Calculated properties

Zr3Si2GeN8 (space group C2, no. 5) | PET-OMat-S+D3(BJ) (machine-learned potential) (remark: doubtful: the cell and its end members may not have kept one structure) | enthalpy of mixing ΔH_mix from the C2 end members Zr3Ge3N8 and Zr3Si3N8: -36.60 meV/atom